Computed values

Al(CH₃)₃Cl* dissociation into Al(CH₃)₂Cl* and CH₃* on Rh(211) by rev-vdW-DF2 (remark: this method missed its lab check; a pose with a barely broken bond is lower) => reaction barrier measured from the adsorbed reactant 0.03 eV